Calculated properties

Calculations on an interstitial Al impurity in hydrogenated silicon carbonitride dielectric (amorphous SiCN:H, [H] = 21 at.%) (net charge 0, mean of per-cell minimum-energy sites) with r2SCAN (remark: this method missed its lab check; the glass is a bond-switching model; the guest binds to a flaw of the glass in some cells; an electronic state is unsure) yield a distance from Al to its nearest atom of 1.88 Å.

With r2SCAN, we obtain for an As dangling bond (backed by two Ga and one In) with added F near the interface of Al2O3 on In0.5Ga0.5As(110) (0.6 Å into the In0.5Ga0.5As from interface 1, the upper (110) face of In0.5Ga0.5As against Al2O3) (remark: one site in one model; the defect moves or rebonds away from this site; the site was built around H, so may be tight; a lower structure may be missing; the passivant doesn't stay bonded at the defect; not checked against measurements) a passivation reaction energy (negative if exothermic) exchanging atoms with F2 molecules (Fermi level at mid-gap of In0.5Ga0.5As) of -4.26 eV and a passivation reaction energy (negative if exothermic) from HF, releasing 1/2 H2 (Fermi level at mid-gap of In0.5Ga0.5As) of -1.44 eV.